DFT results

With r2SCAN+rVV10, we obtain for the reaction B-O + HCl → B-Cl + H-O of one molecule with one B-O bond in BSG (Si$_{30}$B$_{8}$O$_{72}$, B:Si = 4:15) (single bond site chosen for a low-lying transition state (B–O, 1.36 Å), B attacked with 3 O bonded, O leaving with 1 B and 1 Si bonded at 138° to the bond, molecule in place but unreacted) (remark: the glass is a bond-switching model) a distance from the attacked B to the leaving O of 1.37 Å, a distance from the attacked B to the molecule's Cl of 3.38 Å, a distance from the molecule's Cl to the transferred H of 1.29 Å and a distance from the leaving O to the transferred H of 2.18 Å.